Rb2GeCl6 (No. 225) | HSE06 | calculated band gap: 3.3 eV
BaTl2Sb2 (No. 187) | r²SCAN+rVV10 | calculated band gap: 0.0 eV
Ba3Pb5S8 (No. 160), start: r²SCAN | GW (G0W0@r²SCAN) | calculated band gap: 2.3 eV
SrHgCl4 (I41/a) | HSE06 | calculated band gap: 4.2 eV